Simulation summary

| compound | symmetry | system | theory | remark | result |
|---|---|---|---|---|---|
| WSTe | Pm | -3% uniaxial strain along [010], other dimensions held | r2SCAN | - | density of states within about 0.4 eV of the Fermi level 0.259 states/eV per atom |
| Fe2Pt3 | No. 166 | ferromagnetic (11-20) planes stacked antiferromagnetically | PBEsol | - | density of states within about 0.4 eV of the Fermi level 1.113 states/eV per atom; largest spin moment on one atom 2.659 μB |
| HfW3Si8 | No. 65 | - | PBEsol | doubtful: the k-mesh, or the interpolation on it, may be too coarse | density of states within about 0.4 eV of the Fermi level 0.231 states/eV per atom |
| In4Ga2As3Sb3 | No. 38 | at 4.5 GPa | r2SCAN+D3(BJ) | - | density of states within about 0.4 eV of the Fermi level 0.273 states/eV per atom |
| NbW3O8 | P2/m | - | PBE | - | density of states within about 0.4 eV of the Fermi level 0.365 states/eV per atom |
| Hf3Zr3CN5 | Cm | +3% uniaxial strain along [100] | TPSS | - | density of states within about 0.4 eV of the Fermi level 0.271 states/eV per atom; energy relative to the unstrained cell 12.62 meV/atom; uniaxial stress, positive in tension 10.77 GPa |
| TiWMo2Si8 | I-4m2 | - | AM05 | doubtful: the average over energy may be far from the value at the Fermi level itself, and can even change the other way | density of states within about 0.4 eV of the Fermi level 0.305 states/eV per atom |
| Co3NiSi8 | No. 221 | - | PBE | doubtful | density of states within about 0.4 eV of the Fermi level 0.292 states/eV per atom |